Rh3In (P63/mmc)
functional: r2SCAN meta-GGA
enthalpy of formation: -0.20 eV atom⁻¹

spinel Y2CdTe4
functional: HSE06 hybrid DFT
calculated minimum vertical gap between the valence and conduction bands: 0.70 eV
bandgap calculated with spin–orbit coupling (SOC): 0.38 eV

lanthanum yttrium vanadium oxide LaYV2O8 (I-4m2)
functional: HSE06 hybrid DFT
BTE-calculated a-axis lattice thermal conductivity κL at room temperature at the HSE06 level: 4.82 W/(m K)
lattice thermal conductivity κb at room temperature from HSE06 BTE calculations: 4.82 W/(m K)
lattice thermal cond. κ_latt ∥ c (T = 300 K, HSE06, Boltzmann eq.): 6.78 W/(m K)
phonon mean-free-path at a normalised accumulated thermal conductivity of 0.5 at room temperature (Peierls–Boltzmann equation, HSE06): 22.6 nm
average lattice thermal conductivity without isotope scattering at room temperature from the Boltzmann transport equation using HSE06: 5.48 W/(m K)
proportion of heat-carrying phonon scattering due to 4-phonon interactions at room temperature (Peierls-Boltzmann equation, HSE06 hybrid functional): 8.1 %

MgZnSnO4 (Imma)
functional: r2SCANh
enthalpy of formation: -2.14 eV atom⁻¹

yttrium platinum silicide YPt2Si (Pnma), (211) facet
functional: r2SCAN meta-GGA
vacuum work function: 4.14 eV

Sr5Cr2N7 (P-1)
functional: r2SCAN meta-GGA
remark: without LO-TO splitting
ω_max(Γ): 877 cm^-1

Fe-Co compound FeCo7 (Fm-3m)
functional: revTPSS
mean atomic volume: 10.6 Å³ per atom

CaSnO3 (R-3)
functional: Boltzmann equation in r2SCAN
r2SCAN BTE coherent share of κ_lat at room temperature: 2.00 %
κL anisotropy (max/min) at room temperature from the r²SCAN phonon BTE: 1.45
300 K lattice thermal conductivity (LTC) in the lowest-κ direction from r2SCAN Boltzmann transport calculations: 9.54 W/(m K)
r2SCAN Boltzmann-equation mean phonon linewidth relative to frequency at room temperature: 1.50 %
directionally averaged lattice thermal conductivity κL at room temperature from the r2SCAN phonon BTE: 12.39 W/(m K)
average lattice thermal conductivity at room temperature for a grain size of 20 nm (r2SCAN): 4.08 W/(m K)
experimental value: CaSnO3 (Pnma): thermal conductivity 0.0327 W/(cm K) (318.7 K, specimen density 5.08 g/cm3, 0.57% water absorption)

scandium sulfide Sc6S5 (C2/m)
functional: r2SCAN meta-GGA
photon-energy span of the hyperbolic band: 0.00 eV
chroma C*: 10
L* colour parameter: 83
a*: 3
CIE b*: 9
minimum plasma energy over polarizations: 2.40 eV

CaLaFeSbO6 (P21)
functional: r2SCAN+U
remark: without LO-TO splitting
ω_max(Γ): 696 cm^-1

Cd3Te2S (P3m1)
functional: r2SCAN+rVV10
shear modulus: 14 GPa
E: 38 GPa

magnesium mercury telluride Mg3HgTe4 (P-43m)
functional: AMSET without the carriers' screening of phonons (r2SCAN's bands fitted to HSE06's, with spin-orbit coupling)
AMSET-calculated electron mobility μe at room temperature: 160 cm2/V·s
maximum n-type power factor at room temperature (AMSET): 3.5 μW/(cm K²)
Seebeck coefficient calculated with AMSET at room temperature and an electron concentration of 10¹⁹ cm⁻³: -136 μV/K
peak dimensionless figure of merit for electron carriers at room temperature with an assumed phonon thermal conductivity κph: 0.09
AMSET electron mobility along the second-best axis at room temperature: 160 cm2/V·s
electron POP scattering rate at room temperature (undoped crystal): 63.3 per ps